* amorphous In-Zn-O with In:Zn = 2:1, O atom (bonded to 2 In and 1 Zn at 1.94 to 2.31 Å), defect-free, quenched sample 3: r2SCAN (remark: such values missed their lab check; a learned potential made the glass) C_Q (e²qQ/h) of ¹⁷O 4.90 MHz, asymmetry ηQ of the quadrupole coupling tensor 0.37